Calculated properties

substitutional carbon defect (C_Si) near the SiO2-on-SiC interface (4H polytype, (1-100) plane), 0.3 Å into the amorphous SiO2 from interface 1, at a site bonded to 1 C + 3 O by DFT-r2SCAN (remark: one site in one model; shallow levels aren't counted; includes a wider rearrangement of the stack; involves a charge that breaks a bond of the interface's own) → stable charge state q at EF = EV (4H-SiC) 0.00 e, stable charge state for EF at the 4H-SiC conduction band minimum -2 e